Computed values

HISS gives an O vacancy with added H near the interface of orthorhombic Hf0.5Zr0.5O2(100) on amorphous SiO2 (0.3 Å into the orthorhombic Hf0.5Zr0.5O2 from interface 1) (remark: one site in one model; shallow levels aren't counted; the passivant doesn't stay bonded at the defect; includes a wider rearrangement of the stack; its depth differs with its charge) a q_stable at EF = E_VBM of orthorhombic Hf0.5Zr0.5O2 of 3 e and a favored charge state at EF = EC of orthorhombic Hf0.5Zr0.5O2 of -1 e.